Simulation summary

Hf₁₂CoAgBi₄ in P6̄2m, No. 189 / MS2 (remark: doubtful: it includes the strain energy of another functional's geometry) / alloy formation enthalpy from the P6̄2m parent compounds Hf₆CoBi₂ and Hf₆AgBi₂: -31.45 meV per atom